Relaxed structures from a DFT study of an As vacancy near the interface of Al2O3 on As-terminated In0.5Ga0.5As(001)

They can include metastable forms and reference structures, such as a clean host or a free molecule. Learned potentials proposed many of the starting structures, and made any amorphous part.

A periodic cell (Al58As55Ga24H4In24O81, charge -1), relaxed in r2SCAN:
246
Lattice="11.849 0 0 0 11.7451 0 -0.5169 -0.4714 31.2563" pbc="T T T"
As 7.979 2.099 0.145
As 4.183 4.769 0.235
As 8.134 7.808 0.249
As 0.901 0.714 0.252
H 5.293 5.798 0.388
As 10.685 4.925 0.465
As 0.713 6.587 0.556
As 9.636 9.763 0.615
As 3.462 9.369 0.651
In -0.015 2.797 1.567
In 5.803 8.779 1.572
Ga 2.662 11.497 1.628
Ga 8.562 0.06 1.739
In 5.78 2.97 1.674
Ga 2.671 5.779 1.939
Ga 9.027 6.013 1.898
In 11.715 8.694 1.922
As 4.141 1.35 3.013
As 10.112 1.442 3.122
As 7.422 4.461 3.125
As 4.23 7.245 3.222
As 7.288 10.232 3.208
As 1.457 4.16 3.305
As 1.432 10.188 3.358
As 10.16 7.362 3.544
Ga 8.729 2.885 4.61
In 11.624 -0.051 4.711
In 5.697 -0.025 4.659
Ga 2.889 2.777 4.693
In 5.76 5.763 4.73
Ga 2.852 8.69 4.726
In 11.758 5.7 4.789
Ga 8.681 8.822 4.804
As 7.363 1.414 6.107
As 1.466 1.37 6.163
As 4.208 4.246 6.193
As 10.069 4.287 6.183
As 1.494 7.228 6.199
As 7.327 7.285 6.195
As 4.182 10.206 6.176
As 10.078 10.242 6.234
Ga 8.72 -0.026 7.648
Ga 2.837 5.745 7.646
Ga 8.724 5.813 7.641
Ga 2.814 -0.096 7.652
In 5.804 2.818 7.69
In 11.72 2.853 7.658
In 11.712 8.715 7.654
In 5.77 8.758 7.704
As 4.199 1.338 9.147
As 10.113 1.387 9.113
As 1.455 4.336 9.138
As 7.375 4.345 9.119
As 4.176 7.221 9.106
As 10.098 7.26 9.126
As 1.457 10.201 9.114
As 7.397 10.239 9.136
In -0.128 -0.071 10.606
Ga 2.816 2.825 10.584
Ga 8.759 2.879 10.563
In -0.159 5.803 10.634
In 5.748 5.773 10.623
Ga 2.817 8.695 10.559
Ga 8.771 8.776 10.621
In 5.828 -0.08 10.681
As 7.367 7.273 12.027
As 4.249 10.071 12.03
As 1.443 1.416 12.075
As 7.435 1.464 12.09
As 4.16 4.269 12.081
As 10.132 4.256 12.069
As 1.399 7.345 12.069
As 10.145 10.25 12.115
Ga 2.899 -0.133 13.366
Ga 2.686 5.742 13.442
Ga 8.729 5.769 13.426
Ga 8.888 0.105 13.601
In 5.793 2.847 13.624
In -0.186 2.808 13.681
In 5.837 8.671 13.654
In -0.118 8.831 13.68
As 4.146 1.263 14.898
As 4.119 7.051 14.921
As 10.02 7.226 14.902
As 7.517 10.315 14.916
As 7.426 4.386 15.035
As 1.608 10.361 15.031
As 1.421 4.356 15.062
As 10.334 1.266 15.333
Ga 2.981 8.747 16.276
In 5.715 -0.214 16.397
Ga 2.395 2.375 16.378
Ga 8.804 2.875 16.441
Ga 8.955 8.904 16.392
In 5.683 5.67 16.549
In 11.571 5.826 16.454
In 0.847 -0.073 17.286
As 0.875 7.95 17.525
As 6.712 7.956 17.463
As 4.374 3.483 17.594
As 7.318 1.431 17.822
As 4.774 9.498 17.837
H 8.387 0.357 17.856
As 10.871 9.558 17.967
As 9.99 4.539 18.183
H 1.245 7.578 18.95
Al 2.93 3.94 19.364
Al 4.591 1.921 19.605
O 9.591 -0.297 19.709
O 4.643 0.24 19.787
O -0.012 1.946 19.812
Al -0.225 3.746 19.825
O 1.368 4.608 19.842
O 6.829 5.885 19.789
Al 1.516 0.907 19.866
Al 8.601 5.7 19.901
Al 6.886 7.813 19.875
O 2.817 2.238 20.047
O 6.917 9.575 20.165
Al 10.376 1.065 20.336
Al 7.411 1.75 20.358
O 9.112 2.321 20.443
O 8.729 7.463 20.391
O 3.786 5.156 20.453
Al 8.3 10.626 20.461
Al 5.609 10.794 20.53
O 5.901 2.704 20.625
Al 5.42 5.731 20.832
O 7.105 0.11 20.967
Al 2.154 5.838 21.054
O 5.411 7.502 21.085
O 1.084 -0.135 21.212
O 2.581 7.545 21.351
O 11.021 3.863 21.514
O 8.66 4.901 21.502
O 0.409 6.246 21.678
Al 9.758 8.219 21.685
O -0.359 8.798 21.803
O 9.098 9.879 21.868
O 4.65 10.095 21.936
Al 9.297 3.3 21.957
Al 4.078 8.341 21.968
O 10.493 0.802 22.144
O 6.168 5.052 22.347
Al 0.612 10.332 22.255
O 7.678 2.457 22.449
Al 5.979 3.236 22.376
Al 1.022 7.777 22.373
Al 0.341 4.724 22.628
O 2.236 4.989 22.64
O 4.288 2.751 22.728
O 1.039 2.901 22.84
Al 7.866 5.777 22.827
Al 2.715 3.381 22.999
O 9.081 7.13 22.975
O 1.902 9.391 22.97
Al 9.747 11.08 22.975
Al -0.366 1.922 23.135
Al 4.744 10.979 23.54
O 5.851 0.724 23.725
O 10.07 2.9 23.655
O 4.026 7.716 23.682
O 11.321 10.696 23.679
O 8.447 -0.024 23.943
Al 7.436 1.481 23.953
O 1.131 7.395 24.12
O 3.488 0.514 24.189
O 6.184 3.116 24.31
O 8.335 4.747 24.253
O -0.355 5.075 24.31
O 6.089 9.957 24.276
Al 4.616 1.919 24.408
O 6.946 6.726 24.392
Al 2.509 8.603 24.538
O 0.375 1.276 24.62
Al 8.699 7.534 24.686
O 8.939 9.226 24.669
O 2.935 3.22 24.805
Al 9.957 4.27 24.849
Al 5.22 7.082 24.792
O 3.742 9.949 24.818
Al 7.693 10.353 24.852
Al 6.642 4.736 24.997
Al -0.072 -0.312 25.201
O 4.921 5.372 25.233
Al 0.677 6.186 25.304
Al 1.529 2.266 25.531
Al 3.027 -0.356 25.711
O 7.886 1.647 25.744
O 1.337 10.653 25.848
Al 3.47 4.573 25.897
Al 5.314 9.798 25.922
O 2.273 5.788 25.983
O 9.571 6.766 25.957
O 4.88 2.022 26.245
O 10.483 0.206 26.34
O 5.259 8.042 26.29
O 2.246 8.384 26.318
O 9.807 3.473 26.421
O 2.45 1.142 26.512
O 0.746 3.4 26.503
O 7.063 10.218 26.507
Al 9.483 1.699 26.56
Al 6.534 2.406 26.631
O 6.801 4.178 26.668
O 0.21 6.773 26.92
O 4.435 11.038 26.869
O 11.103 9.269 27.188
Al 10.449 7.575 27.268
Al 1.103 9.5 27.297
O 3.424 3.812 27.524
Al 2.048 6.937 27.486
Al 3.514 1.999 27.644
Al 10.671 10.89 27.838
Al 5.137 7.592 28.032
Al 7.737 9.962 28.12
Al 1.029 3.58 28.184
O 3.775 6.479 28.215
O 8.507 8.396 28.201
O 9.367 1.924 28.332
O 6.891 2.001 28.292
Al 9.654 3.712 28.266
Al 6.726 4.87 28.29
O 0.49 11.111 28.334
O 6.552 6.606 28.434
O 9.063 11.118 28.506
Al 4.776 11.142 28.635
O 8.424 4.909 28.747
O 1.731 8.43 28.656
O 1.883 2.109 28.797
O 11.27 4.079 28.815
O 1.609 5.269 28.77
O 4.671 9.117 28.797
O 4.51 1.272 28.93
O 10.312 6.75 28.879
Al 3.574 4.875 29.016
O 6.595 11.089 28.951
Al 7.981 0.77 29.088
Al 8.427 6.847 29.101
O 5.423 4.072 29.167
O 2.987 11.012 29.192
Al 1.553 0.402 29.382
Al -0.158 5.723 29.44
Al 5.74 2.338 29.635
Al 3.02 9.254 29.586
H 9.551 9.5 30.441

A periodic cell (Al58As55Ga24H4In24O81, charge +3), relaxed in HSE06:
246
Lattice="11.849 0 0 0 11.7451 0 -0.5169 -0.4714 31.2563" pbc="T T T"
As 0.849 0.709 0.243
As 8.012 2.131 0.198
As 4.191 4.769 0.245
As 8.115 7.831 0.28
H 5.292 5.807 0.4
As 10.671 4.931 0.47
As 0.698 6.582 0.589
As 9.612 9.769 0.636
As 3.407 9.35 0.676
In 11.813 2.8 1.545
In 5.768 8.803 1.554
Ga 2.628 11.507 1.607
Ga 8.544 0.071 1.742
In 5.752 2.969 1.67
Ga 2.66 5.78 1.933
Ga 9.002 6.016 1.892
In 11.696 8.702 1.908
As 4.109 1.357 2.988
As 10.097 1.456 3.104
As 7.392 4.462 3.102
As 4.212 7.26 3.196
As 7.253 10.243 3.186
As 1.425 4.161 3.279
As 1.399 10.201 3.333
As 10.14 7.372 3.525
In 5.656 -0.019 4.611
Ga 8.702 2.895 4.564
In 11.586 -0.05 4.661
Ga 2.858 2.782 4.652
In 11.729 5.702 4.735
In 5.731 5.771 4.676
Ga 2.82 8.7 4.676
Ga 8.644 8.832 4.756
As 1.418 1.373 6.111
As 7.319 1.423 6.053
As 4.174 4.271 6.143
As 10.038 4.303 6.139
As 1.451 7.241 6.145
As 7.286 7.294 6.144
As 4.143 10.223 6.134
As 10.037 10.259 6.19
Ga 2.762 -0.078 7.577
Ga 8.663 -0.012 7.571
In 5.774 2.844 7.598
In 11.683 2.858 7.568
Ga 2.802 5.772 7.566
Ga 8.685 5.828 7.559
In 11.668 8.725 7.559
In 5.728 8.768 7.617
As 10.058 1.413 9.038
As 1.411 4.352 9.05
As 4.138 7.25 9.047
As 10.05 7.285 9.047
As 1.401 10.206 9.044
As 4.146 1.388 9.054
As 7.33 4.365 9.053
As 7.338 10.249 9.071
In 5.734 -0.059 10.527
In 11.639 -0.075 10.474
Ga 2.798 2.892 10.469
Ga 8.717 2.903 10.463
In 5.716 5.803 10.519
In 11.626 5.797 10.485
Ga 2.771 8.726 10.461
Ga 8.704 8.772 10.512
As 1.381 1.45 11.909
As 1.349 7.309 11.937
As 4.174 10.14 11.949
As 7.333 1.48 11.957
As 4.142 4.316 12.029
As 10.077 4.298 11.99
As 7.31 7.29 11.966
As 10.094 10.236 12.021
Ga 2.779 -0.053 13.208
Ga 2.701 5.838 13.337
Ga 8.669 5.782 13.345
Ga 8.711 0.036 13.371
In -0.159 2.858 13.465
In 5.812 2.91 13.517
In 5.761 8.727 13.502
In -0.164 8.753 13.496
As 4.135 1.257 14.785
As 9.982 7.213 14.835
As 7.407 10.324 14.839
As 4.026 7.229 14.86
As 1.537 10.348 14.859
As 10.062 1.473 15.009
As 1.321 4.454 14.953
As 7.353 4.477 15.014
Ga 3.1 3.115 15.896
In 11.361 11.294 16.166
Ga 8.746 8.805 16.26
Ga 2.912 8.877 16.313
In 5.67 -0.185 16.363
In 5.577 5.854 16.435
Ga 8.69 2.995 16.476
In 11.504 5.885 16.475
As 0.775 8.039 17.487
As 6.618 8.012 17.536
As 4.644 3.659 17.623
H 8.439 0.352 17.722
As 7.318 1.383 17.73
As 10.659 9.507 17.896
As 4.749 9.613 17.899
As 10.059 4.494 18.195
H 1.058 7.767 18.948
Al 3.093 3.95 19.369
O 0.089 1.971 19.781
Al -0.102 3.777 19.845
O 1.494 4.635 19.76
O 6.915 5.815 19.809
O 9.668 11.397 19.801
Al 8.669 5.564 19.949
Al 6.967 7.758 19.935
Al 7.448 1.681 20.157
O 2.893 2.337 20.211
Al 10.423 1.081 20.319
O 9.092 2.322 20.334
O 7.003 9.526 20.253
O 4.553 0.229 20.386
O 8.82 7.348 20.381
O 3.873 5.067 20.597
Al 8.38 10.611 20.591
Al 5.681 10.725 20.679
Al 1.455 1.359 20.78
Al 4.497 1.839 20.816
O 6.076 2.682 20.753
O 7.165 0.105 20.946
Al 5.528 5.659 20.882
Al 2.186 5.766 21.091
O 5.501 7.422 21.118
O 0.944 -0.232 21.157
O 2.679 7.459 21.427
O 8.856 4.734 21.529
O 11.258 3.837 21.586
O 0.432 6.358 21.578
Al 9.79 8.088 21.685
O 11.464 8.777 21.884
Al 9.481 3.017 22.011
Al 4.195 8.238 22.042
O 9.096 9.719 21.952
O 10.498 1.256 22.074
O 4.777 9.955 22.072
Al 0.522 10.332 22.308
O 1.405 2.159 22.407
O 6.331 5.013 22.371
Al 1.108 7.832 22.357
O 4.333 2.612 22.512
Al 6.223 3.205 22.504
O 1.982 4.739 22.6
O 7.869 2.418 22.688
Al 0.172 5.027 22.664
Al 8.032 5.595 22.815
Al 2.718 3.209 22.928
O 9.094 7.046 23.009
O 1.864 9.422 22.982
Al -0.232 2 23.149
Al 9.601 10.351 23.488
Al 4.783 10.922 23.632
O 5.931 0.708 23.749
O 4.049 7.693 23.747
O 11.276 10.789 23.723
O 10.298 3.038 23.763
Al 7.571 1.303 24.021
O 8.474 -0.215 24.107
O 1.196 7.35 24.068
O 3.583 0.497 24.232
O 6.057 3.193 24.311
O 8.361 4.756 24.352
O -0.379 5.228 24.36
O 6.077 9.933 24.439
Al 4.71 1.878 24.502
O 0.476 1.379 24.647
O 6.932 6.721 24.561
Al 2.514 8.606 24.553
O 8.912 9.156 24.646
O 2.971 3.19 24.723
Al 8.647 7.398 24.738
Al 5.202 7.075 24.907
O 3.731 9.935 24.875
Al 9.999 4.32 24.971
Al 6.628 4.777 25.054
Al 7.631 10.277 25.075
Al -0.03 -0.191 25.239
O 4.897 5.37 25.272
Al 0.708 6.275 25.369
Al 1.612 2.288 25.628
Al 3.052 -0.355 25.762
O 7.922 1.659 25.773
Al 3.453 4.57 25.908
O 1.345 10.703 25.853
O 2.286 5.81 26.013
O 9.592 6.789 26.014
Al 5.258 9.749 26.062
O 4.939 2.004 26.295
O 2.178 8.386 26.299
O 10.521 0.265 26.375
O 5.188 8.015 26.39
O 0.82 3.462 26.52
O 9.834 3.501 26.52
O 2.521 1.154 26.552
Al 9.509 1.74 26.641
Al 6.577 2.416 26.701
O 6.812 4.183 26.703
O 7.048 10.069 26.676
O 4.439 11.043 26.935
O 0.212 6.814 26.973
O 11.091 9.301 27.201
Al 1.089 9.517 27.306
Al 10.432 7.603 27.36
O 3.443 3.808 27.526
Al 2.054 6.954 27.544
Al 3.549 2.003 27.726
Al 10.697 10.919 27.878
Al 5.138 7.587 28.138
Al 1.065 3.598 28.221
O 6.931 1.995 28.342
Al 6.738 4.886 28.329
O 3.772 6.487 28.278
O 8.595 8.373 28.273
Al 7.773 9.922 28.284
O 0.523 11.123 28.336
O 9.396 1.927 28.405
Al 9.676 3.715 28.385
O 6.57 6.62 28.482
O 9.082 11.125 28.534
O 1.759 8.468 28.652
Al 4.802 11.152 28.715
O 1.918 2.115 28.814
O 8.427 4.911 28.805
O 1.628 5.279 28.794
O 11.314 4.063 28.865
O 10.337 6.719 28.934
O 4.685 9.137 28.855
O 4.555 1.278 28.987
Al 3.589 4.872 29.042
O 6.625 11.085 29.045
Al 8.008 0.771 29.161
O 5.435 4.07 29.182
Al 8.464 6.824 29.185
O 3.013 11.04 29.251
Al 1.567 0.41 29.421
Al -0.131 5.709 29.491
Al 3.018 9.281 29.625
Al 5.778 2.353 29.688
H 9.527 9.51 30.463

A periodic cell (Al58As55Ga24H4In24O81, charge +2, net moment 1 μB), relaxed in HSE06:
246
Lattice="11.849 0 0 0 11.7451 0 -0.5169 -0.4714 31.2563" pbc="T T T"
As 0.854 0.717 0.242
As 8.003 2.133 0.182
As 4.189 4.77 0.238
As 8.113 7.834 0.277
H 5.29 5.809 0.386
As 10.672 4.938 0.464
As 0.7 6.59 0.587
As 9.612 9.771 0.634
As 3.407 9.353 0.672
In 11.812 2.807 1.549
In 5.765 8.806 1.562
Ga 2.63 11.51 1.611
Ga 8.545 0.075 1.744
In 5.752 2.973 1.673
Ga 2.662 5.783 1.933
Ga 9.003 6.019 1.892
In 11.694 8.706 1.916
As 4.11 1.36 2.991
As 10.095 1.461 3.106
As 7.394 4.466 3.103
As 4.213 7.262 3.201
As 7.255 10.248 3.188
As 1.427 4.167 3.281
As 1.399 10.206 3.338
As 10.139 7.374 3.528
In 5.658 -0.014 4.622
Ga 8.702 2.899 4.576
In 11.588 -0.043 4.673
Ga 2.858 2.787 4.662
In 11.732 5.707 4.748
In 5.734 5.775 4.687
Ga 2.821 8.704 4.687
Ga 8.646 8.836 4.767
As 1.419 1.379 6.121
As 7.321 1.429 6.063
As 4.176 4.273 6.15
As 10.04 4.307 6.147
As 4.145 10.226 6.142
As 1.454 7.245 6.156
As 7.288 7.3 6.153
As 10.04 10.263 6.198
Ga 2.764 -0.075 7.595
Ga 8.667 -0.007 7.59
In 5.773 2.846 7.617
In 11.683 2.864 7.592
Ga 2.804 5.773 7.585
Ga 8.689 5.833 7.578
In 11.672 8.73 7.582
In 5.731 8.775 7.636
As 4.146 1.389 9.07
As 10.062 1.415 9.056
As 1.413 4.356 9.069
As 7.332 4.368 9.064
As 4.141 7.253 9.056
As 10.055 7.288 9.062
As 1.405 10.211 9.061
As 7.34 10.258 9.084
In 11.647 -0.068 10.507
Ga 2.789 2.884 10.499
Ga 8.716 2.906 10.487
In 5.719 5.807 10.538
In 11.636 5.809 10.52
Ga 2.774 8.723 10.487
Ga 8.716 8.786 10.534
In 5.738 -0.051 10.557
As 1.385 1.446 11.948
As 7.343 1.479 11.981
As 4.141 4.32 12.036
As 10.084 4.298 12.002
As 1.343 7.333 11.969
As 7.317 7.299 11.971
As 4.179 10.139 11.964
As 10.098 10.241 12.042
Ga 2.759 -0.096 13.259
Ga 8.745 0.057 13.422
Ga 2.699 5.844 13.351
Ga 8.679 5.794 13.355
In -0.199 2.825 13.511
In 5.811 2.915 13.53
In 5.774 8.732 13.523
In -0.154 8.802 13.562
As 4.142 1.249 14.785
As 9.994 7.222 14.844
As 1.317 4.446 14.946
As 4.033 7.234 14.868
As 7.426 10.32 14.856
As 1.494 10.384 14.929
As 7.353 4.491 15.012
As 10.116 1.391 15.073
Ga 3.068 3.08 15.908
Ga 2.905 8.893 16.303
Ga 8.827 8.855 16.29
In 5.676 -0.191 16.366
Ga 8.726 2.973 16.399
In 5.58 5.862 16.448
In 11.521 5.892 16.479
In -0.121 -0.104 16.66
As 0.793 8.034 17.498
As 6.631 8.023 17.529
As 4.635 3.657 17.615
H 8.44 0.361 17.705
As 7.327 1.401 17.694
As 10.682 9.495 17.933
As 4.757 9.614 17.913
As 10.063 4.482 18.179
H 1.109 7.716 18.945
Al 3.089 3.948 19.357
O 0.087 1.977 19.797
Al -0.107 3.777 19.837
O 1.491 4.634 19.761
O 6.911 5.789 19.8
O 9.652 11.395 19.797
Al 8.669 5.545 19.922
Al 6.962 7.74 19.918
Al 7.441 1.672 20.111
O 2.894 2.345 20.217
Al 10.42 1.076 20.298
O 9.083 2.312 20.325
O 6.995 9.502 20.259
O 4.515 0.223 20.414
O 8.805 7.323 20.38
O 3.869 5.058 20.6
Al 8.363 10.6 20.57
Al 5.649 10.702 20.623
O 6.078 2.674 20.748
Al 1.461 1.349 20.763
Al 4.497 1.84 20.809
O 7.137 0.095 20.893
Al 5.528 5.642 20.872
Al 2.182 5.761 21.082
O 5.499 7.401 21.114
O 0.944 -0.236 21.156
O 2.673 7.453 21.426
O 8.862 4.715 21.509
O 11.263 3.824 21.594
O 0.425 6.354 21.573
Al 9.783 8.085 21.658
O 11.455 8.772 21.884
O 9.086 9.713 21.938
Al 9.476 2.997 21.996
Al 4.196 8.225 22.029
O 10.491 1.25 22.061
O 4.77 9.939 22.054
Al 1.1 7.828 22.349
Al 0.513 10.326 22.297
O 1.412 2.149 22.398
O 6.338 5.005 22.369
O 4.339 2.611 22.515
Al 6.23 3.196 22.495
O 1.98 4.739 22.598
O 7.87 2.411 22.69
Al 0.171 5.024 22.658
Al 8.046 5.583 22.784
Al 2.718 3.208 22.909
O 9.09 7.04 22.996
O 1.852 9.418 22.98
Al -0.232 2.006 23.121
Al 9.595 10.34 23.471
Al 4.779 10.916 23.605
O 5.93 0.702 23.743
O 4.042 7.691 23.741
O 11.267 10.783 23.714
O 10.29 3.024 23.759
Al 7.571 1.292 24.013
O 8.471 -0.227 24.1
O 1.192 7.343 24.062
O 3.581 0.495 24.216
O 6.06 3.191 24.308
O 8.361 4.767 24.338
O -0.384 5.222 24.355
O 6.067 9.925 24.424
Al 4.708 1.878 24.481
Al 2.508 8.603 24.539
O 0.468 1.381 24.629
O 6.923 6.724 24.576
O 8.905 9.145 24.633
O 2.963 3.192 24.71
Al 8.642 7.386 24.725
Al 5.194 7.076 24.903
O 3.723 9.935 24.862
Al 9.994 4.31 24.953
Al 6.625 4.786 25.034
Al 7.623 10.264 25.058
Al -0.037 -0.187 25.221
O 4.889 5.369 25.261
Al 0.702 6.27 25.361
Al 1.604 2.29 25.609
Al 3.045 -0.353 25.744
O 7.919 1.655 25.763
O 1.336 10.709 25.846
Al 3.445 4.568 25.893
O 2.281 5.81 26.01
O 9.587 6.793 26.009
Al 5.246 9.751 26.045
O 4.931 2.006 26.28
O 2.17 8.39 26.289
O 10.518 0.267 26.366
O 5.171 8.019 26.385
O 2.514 1.156 26.536
O 0.814 3.46 26.51
O 9.826 3.502 26.508
Al 9.505 1.74 26.627
Al 6.571 2.424 26.677
O 6.809 4.19 26.687
O 7.04 10.065 26.661
O 4.43 11.043 26.923
O 0.21 6.813 26.965
O 11.087 9.301 27.195
Al 1.085 9.523 27.296
Al 10.431 7.602 27.352
O 3.438 3.809 27.514
Al 2.049 6.96 27.532
Al 3.546 2.004 27.707
Al 10.691 10.921 27.865
Al 5.129 7.59 28.131
Al 1.058 3.596 28.21
O 6.923 2.001 28.321
Al 6.732 4.89 28.313
O 3.763 6.491 28.274
O 8.586 8.377 28.271
Al 7.765 9.924 28.27
O 0.516 11.125 28.331
O 9.389 1.928 28.392
Al 9.668 3.717 28.37
O 6.562 6.623 28.474
O 9.075 11.128 28.519
O 1.755 8.473 28.642
Al 4.795 11.153 28.702
O 1.912 2.115 28.802
O 8.42 4.913 28.794
O 1.621 5.273 28.792
O 11.306 4.06 28.854
O 10.333 6.72 28.928
O 4.679 9.14 28.851
O 4.549 1.281 28.972
Al 3.578 4.872 29.032
O 6.618 11.089 29.028
Al 7.999 0.775 29.143
O 5.429 4.074 29.168
Al 8.458 6.827 29.18
O 3.007 11.043 29.243
Al 1.562 0.413 29.414
Al -0.14 5.703 29.491
Al 3.013 9.284 29.62
Al 5.773 2.357 29.671
H 9.53 9.511 30.462

A periodic cell (Al58As55Ga24H4In24O81, charge +2, net moment 1 μB), relaxed in HSE06:
246
Lattice="11.849 0 0 0 11.7451 0 -0.5169 -0.4714 31.2563" pbc="T T T"
As 0.862 0.706 0.249
As 7.985 2.134 0.167
As 4.18 4.767 0.235
As 8.114 7.82 0.283
H 5.28 5.804 0.401
As 10.649 4.914 0.486
As 0.672 6.567 0.6
As 9.608 9.76 0.636
As 3.418 9.341 0.653
In 11.809 2.789 1.559
In 5.77 8.791 1.558
Ga 2.635 11.488 1.611
Ga 8.54 0.063 1.738
In 5.747 2.958 1.66
Ga 2.652 5.765 1.934
Ga 8.993 6 1.912
In 11.684 8.688 1.924
As 4.116 1.337 2.995
As 10.092 1.439 3.112
As 7.383 4.441 3.114
As 4.21 7.243 3.2
As 7.257 10.228 3.194
As 1.427 4.145 3.292
As 1.405 10.179 3.338
As 10.136 7.355 3.543
In 5.663 -0.038 4.629
Ga 8.698 2.873 4.582
In 11.594 -0.069 4.671
Ga 2.859 2.755 4.667
In 5.727 5.751 4.692
Ga 2.822 8.675 4.692
In 11.731 5.685 4.756
Ga 8.644 8.813 4.779
As 1.429 1.34 6.136
As 7.329 1.395 6.08
As 4.154 10.191 6.147
As 4.18 4.236 6.158
As 10.045 4.273 6.155
As 1.461 7.213 6.17
As 7.292 7.263 6.164
As 10.053 10.236 6.203
Ga 8.687 -0.041 7.6
In 5.773 2.807 7.63
In 11.688 2.828 7.597
Ga 2.809 5.727 7.593
Ga 8.693 5.792 7.587
In 5.733 8.733 7.644
In 11.679 8.703 7.589
Ga 2.78 11.623 7.61
As 4.167 1.333 9.095
As 10.08 1.378 9.077
As 1.427 4.304 9.082
As 7.337 4.324 9.078
As 4.153 7.197 9.067
As 10.072 7.247 9.068
As 1.421 10.164 9.084
As 7.364 10.206 9.081
In -0.157 -0.082 10.528
Ga 2.794 2.818 10.518
Ga 8.72 2.862 10.501
In 11.662 5.776 10.523
Ga 2.784 8.653 10.5
Ga 8.727 8.733 10.538
In 5.792 -0.1 10.569
In 5.722 5.75 10.562
As 4.224 10.062 11.943
As 1.408 1.413 12.013
As 7.378 1.432 12.021
As 4.152 4.243 12.048
As 10.086 4.281 11.997
As 1.385 7.245 12.012
As 7.331 7.243 11.993
As 10.125 10.201 12.024
Ga 2.866 -0.148 13.248
Ga 8.814 0.008 13.435
Ga 2.694 5.694 13.414
Ga 8.682 5.742 13.386
In -0.195 2.875 13.537
In -0.149 8.746 13.522
In 5.77 8.651 13.545
In 5.774 2.817 13.561
As 4.148 1.194 14.843
As 7.413 10.313 14.824
As 4.068 7.076 14.894
As 10.023 7.188 14.857
As 1.576 10.262 14.852
As 7.407 4.332 15.02
As 10.175 1.361 15.108
As 1.373 4.344 15.068
Ga 2.518 2.423 16.245
Ga 8.756 8.81 16.196
Ga 2.995 8.808 16.271
In 5.72 -0.218 16.411
In 0.524 0.438 16.377
In 5.652 5.664 16.427
Ga 8.765 2.872 16.499
In 11.555 5.858 16.489
As 10.948 9.857 17.345
As 6.68 7.901 17.482
As 0.823 8.087 17.467
As 4.397 3.412 17.627
As 4.806 9.486 17.845
H 8.425 0.305 17.914
As 7.341 1.37 17.859
As 10.079 4.484 18.2
H 0.966 7.98 18.972
Al 3.057 3.952 19.455
Al 4.691 1.862 19.665
O 4.74 0.186 19.832
O 0.15 1.97 19.816
O 1.475 4.646 19.811
O 6.921 5.834 19.831
O 9.782 11.316 19.808
Al -0.101 3.758 19.861
Al 8.685 5.582 19.922
Al 6.983 7.773 19.896
O 2.987 2.291 20.216
O 7.033 9.546 20.167
Al 10.503 1.034 20.313
O 9.189 2.3 20.295
O 8.847 7.369 20.349
Al 7.505 1.733 20.429
O 3.864 5.141 20.583
Al 8.417 10.609 20.552
Al 5.725 10.763 20.581
O 5.98 2.668 20.68
Al 1.549 1.372 20.808
Al 5.524 5.704 20.895
O 7.207 0.077 20.99
Al 2.184 5.817 21.093
O 5.511 7.472 21.109
O 0.991 -0.212 21.167
O 2.662 7.517 21.404
O 8.876 4.74 21.499
O 11.274 3.827 21.625
O 0.414 6.391 21.572
Al 9.791 8.107 21.675
O 11.462 8.809 21.852
O 9.082 9.724 21.938
Al 9.509 3.024 21.968
Al 4.187 8.309 21.997
O 4.74 10.064 21.973
O 10.523 1.229 22.07
Al 1.093 7.866 22.345
Al 0.507 10.361 22.302
O 1.429 2.201 22.41
O 7.809 2.361 22.443
Al 6.091 3.195 22.432
O 6.332 5.01 22.364
O 1.989 4.793 22.591
Al 0.192 5.056 22.659
O 4.375 2.829 22.827
Al 8.044 5.598 22.78
Al 2.719 3.265 22.977
O 9.081 7.069 22.985
O 1.843 9.446 22.983
Al -0.225 2.036 23.116
Al 9.563 10.424 23.452
Al 4.769 10.972 23.584
O 5.923 0.713 23.711
O 10.228 3.006 23.745
O 4.05 7.733 23.703
O 11.253 10.799 23.711
Al 7.524 1.431 23.986
O 8.439 -0.132 24.052
O 1.185 7.36 24.055
O 3.567 0.533 24.205
O 6.327 3.102 24.313
O 8.394 4.794 24.321
Al 4.723 1.903 24.419
O -0.37 5.206 24.357
O 6.045 9.947 24.379
O 6.923 6.73 24.542
Al 2.502 8.632 24.533
O 0.435 1.412 24.635
O 8.865 9.221 24.604
Al 8.623 7.456 24.707
O 2.775 3.289 24.777
O 3.707 9.968 24.835
Al 9.999 4.304 24.945
Al 5.187 7.06 24.858
Al 6.665 4.781 25.008
Al 7.587 10.36 25.015
Al -0.054 -0.165 25.216
O 4.893 5.328 25.184
Al 0.702 6.286 25.36
Al 3.031 -0.309 25.723
Al 1.528 2.331 25.659
O 7.925 1.644 25.777
O 1.326 10.739 25.837
Al 3.43 4.584 25.886
O 2.283 5.845 26.019
O 9.577 6.87 25.988
Al 5.226 9.76 26.004
O 4.902 2.099 26.219
O 5.155 8.017 26.341
O 2.163 8.421 26.281
O 10.514 0.286 26.37
O 2.487 1.186 26.539
O 9.797 3.525 26.508
Al 9.497 1.755 26.633
Al 6.564 2.458 26.632
O 0.699 3.447 26.59
O 7.016 10.095 26.62
O 6.808 4.229 26.676
O 4.424 11.07 26.888
O 0.201 6.836 26.959
O 11.084 9.33 27.196
Al 10.427 7.636 27.341
Al 1.081 9.558 27.29
O 3.411 3.844 27.519
Al 2.041 6.992 27.526
Al 3.521 2.044 27.69
Al 10.684 10.947 27.866
Al 5.121 7.609 28.098
Al 7.745 9.957 28.229
O 6.907 2.034 28.289
Al 1.021 3.611 28.264
Al 6.723 4.914 28.304
O 3.751 6.518 28.271
O 8.56 8.411 28.268
O 0.511 11.151 28.332
O 9.38 1.952 28.399
Al 9.652 3.741 28.37
O 6.551 6.648 28.458
O 9.06 11.152 28.502
O 1.75 8.501 28.635
Al 4.786 11.182 28.663
O 1.904 2.139 28.827
O 8.409 4.942 28.792
O 1.602 5.299 28.807
O 4.676 9.163 28.81
O 4.539 1.308 28.931
O 11.273 4.096 28.902
O 10.321 6.759 28.92
Al 3.563 4.9 29.03
O 6.603 11.122 28.995
Al 7.98 0.802 29.115
O 5.418 4.102 29.161
Al 8.441 6.857 29.166
O 3.011 11.062 29.235
Al 1.563 0.429 29.416
Al -0.153 5.747 29.491
Al 5.761 2.38 29.64
Al 3.021 9.302 29.604
H 9.524 9.499 30.464
